According to r2SCAN on HSE06 geometries, the vacancy–germanium complex (V_Ga–Ge_Ga) in hexagonal gallium mononitride (charge 0, spin 1, about C1 symmetry, nucleus: Ga with 4 N at 1.93 to 1.96 Å, 3.33 Å from the atom with the most spin) has an e²qQ/h for ⁶⁹Ga of 11.0 MHz and a net spin within the atom's Voronoi cell of -0.006 electrons.
According to HSE06, the vacancy–nitrogen complex (V_Ga–N_O) in β-gallia (space group C2/m, No. 12) (charge +3, spin 1/2, on the Ga site with 4 O at a mean 1.84 Å and the O site with 3 Ga at a mean 1.91 Å, about Cs symmetry, nucleus: Ga with 5 O at 1.89 to 2.04 Å, 3.22 Å from the atom with the most spin) has an e²qQ/h for ⁶⁹Ga of 16.9 MHz, an asymmetry parameter of the electric-field-gradient (EFG) tensor of 0.73, a net spin within the atom's Voronoi cell of 0.003 electrons, a s-projected spin magnetization within the atom's PAW sphere of 0.001 electrons, a p-orbital spin population in the atom's PAW sphere of 0.001 electrons and an integrated d spin density inside the atomic PAW sphere of 0.001 electrons.